crystal, case, functional, remark, net Rh GPC at 100 °C [atoms/nm²], net Rh GPC at 200 °C [atoms/nm²]
Rh growth on Rh(100) by thermal ALD with alternating pulses of Rh(C₂H₄)₂(acac) and HCOOH, "doses: 10 Pa for 2 s then 100 Pa for 10 s, with 5 s purges, acac: acetylacetonate", a mean-field microkinetic model on optB88-vdW//rev-vdW-DF2 (worse than guessing on published processes), "this model missed its lab check; the model has no sink for the precursor's carbon, so any that stays limits growth; no growth of Rh, with solid C favoured; that may be false, as this functional puts deposition too far uphill", 0.00, 0.00